crystal & symmetry & case & functional & remark & ionization potential [eV] & experimental value \\
\hline
(101) HfBaN2 surface & P4/nmm, no. 129 & terminated by Ba over N, from the bulk band edges & r2SCAN & - & 2.6 & - \\
MnFeSi2O6 & C2/c & (110) surface, ending in O over Mn, from the bulk band edges & HSE06 & - & 6.5 & - \\
LaCu7O12 & Im-3 & (110) surface, ending in 2 O over Cu4O2, from the bulk band edges & r2SCAN & - & 7.0 & - \\
(210) rock-salt SrSe surface & - & terminated by half a plane of SrSe over SrSe, from the bulk band edges & HSE06 & - & 5.1 & - \\
(01-11) t-Se surface & - & terminated by half a plane of Se over Se and Se, from the bulk band edges & HSE06 & - & 5.4 & Se (P3121): ionisation energy 6 eV (photoemission threshold) \\
Na2Ta4O11 & R-3c & (10-14) surface, ending in 2 O over Ta2O, from the bulk band edges & HSE06 & - & 8.6 & - \\
(101) AlZn2AgS4 surface & I-42m, no. 121 & terminated by half a plane of Ag over S, from the bulk band edges & r2SCAN & - & 6.2 & - \\
(0001) CrS2 surface & R3m, no. 160 & terminated by S over Cr, from the bulk band edges & HSE06 & - & 6.9 & - \\
(110) GaHo3S6 surface & Cmc2_1, no. 36 & terminated by S over Ho, from the bulk band edges & HSE06 & 4f levels left out & 6.3 & - \\
(100) BiMgO5As surface & P-1, no. 2 & terminated by BiO over O, from the bulk band edges & HSE06 & - & 6.8 & - \\
UP2S7 & Fddd & (113) surface, ending in half a plane of S over S, half a plane of S and PS, from the bulk band edges & r²SCAN+rVV10 & - & 6.4 & - \\
(010) SnCa2O4 surface & Pbam, no. 55 & terminated by O over Ca, from the bulk band edges & HSE06 & - & 6.0 & - \\
BaZnTe2O7 & Ama2 & (010) surface, ending in Ba over 2 O, from the bulk band edges & HSE06 & - & 5.9 & - \\
(100) MgAgAs-type SnAuSc surface & - & terminated by half a plane of Au over ScSn, from the bulk band edges & HSE06 & - & 4.0 & - \\
(101) melilite-type MgBa2Ge2O7 surface & - & terminated by O (out of GeO) over Ba, 2 O, Ge (out of GeO) and MgO, from the bulk band edges & r2SCAN & - & 6.1 & - \\
Ag2Al2Te3Se & C2 & (110) surface, ending in Ag over Te, from the bulk band edges & HSE06 & - & 5.7 & - \\
(110) CrGeWO6 surface & P4_2nm, no. 102 & terminated by 3 O over Cr2Ge2W2O6, from the bulk band edges & r²SCAN+U & - & 6.9 & - \\
(1-10) Cs4B9S9 surface & P-1, no. 2 & terminated by S over Cs, from the bulk band edges & r2SCAN & - & 5.1 & - \\
BaBi2O6 & Fddd & (111) surface, ending in O over O, Ba and O, from the bulk band edges & HSE06 & - & 8.0 & - \\
(001) Ga2Ag2TeSe3 surface & C2, no. 5 & terminated by Ag over Te, from the bulk band edges & r²SCAN+rVV10 & - & 5.3 & - \\
celestite (SrSO4) & - & (210) slab, terminated by O over O and SrSO2, from the bulk band edges & r2SCAN & - & 8.1 & - \\
Sr2Cu3O4Br2 & I4/mmm & (112) surface, ending in Cu2O2 over Sr, from the bulk band edges & HSE06 & - & 5.0 & - \\
(210) antiperovskite SnCa3O surface & Pm-3m, no. 221 & terminated by half a plane of CaSn over Ca2O, from the bulk band edges & r2SCAN & - & 2.9 & - \\
MgCd4S5 & I-4 & (210) surface, ending in MgCd4S5 over MgCd4S5, from the bulk band edges & HSE06 & - & 6.7 & - \\